Compound & Case & Theory & Remark & ¹⁷O quadrupole coupling constant (C_Q) [MHz] & EFG asymmetry parameter η \\
\hline
amorphous 1:3:2 indium-gallium-zinc oxide & O atom (neighbours Ga at 1.91 Å (which has 4 O), Ga at 2.02 Å (5 O), Zn at 2.24 Å (4 O), In at 2.26 Å (6 O); 2.18 Å from the defect) at an O vacancy holding one H (charge +1; as H on metal; the missing O was bonded to 2 Ga and 2 Zn; nearest metals Zn at 1.7 Å, Ga at 1.9 Å, Ga at 2.3 Å, Zn at 2.4 Å and Ga at 3.4 Å) & HSE06 on r²SCAN geometries & such values missed their lab check; a learned potential made the glass & 5.09 & 0.62 \\
amorphous In-Zn-O with In:Zn = 1:1 & O atom (bonded to 3 In and 1 Zn; 3.76 Å from the defect) at an O vacancy (charge 0; the missing O was bonded to 2 In and 2 Zn; nearest metals In at 1.7 Å, In at 2.0 Å, Zn at 2.1 Å, Zn at 2.5 Å and In at 3.6 Å) & r²SCAN & such values missed their lab check; a learned potential made the glass & -1.84 & 0.73 \\